Calculated properties

At the HSE06 level, MgCd2HgSe4 [I-42m] (+2.4% biaxial strain in the (001) plane) shows a computed smallest direct gap of 1.411 eV, an energy relative to the unstrained cell of 4.452 meV/atom and a mean in-plane stress, positive in tension of 1.031 GPa. According to rSCAN, tetragonal ZrSnO4 [No. 119] has a computed smallest direct gap of 4.165 eV.